r²SCAN predicts that YInV₂O₈ (I4̄m2, #119) has an occupation n_4d per Y atom of 1.1, a band center ε_4d − E_VBM of occupied Y states of -2.59 eV, an occupation n_5s per In atom of 0.5, a band center ε_5s − E_VBM of occupied In states of -5.25 eV, an occupation n_5p per In atom of 0.6 and a band center ε_5p − E_VBM of occupied In states of -3.59 eV.
r2SCAN+rVV10 predicts that Tb4Bi3 (I-43d) has an occupation n_5d per Tb atom of 2.2, a band center ε_5d − EF of occupied Tb states of -2.32 eV, an occupation n_6s per Bi atom of 1.6, a band center ε_6s − EF of occupied Bi states of -11.47 eV, an occupation n_6p per Bi atom of 3.7 and a band center ε_6p − EF of occupied Bi states of -3.05 eV.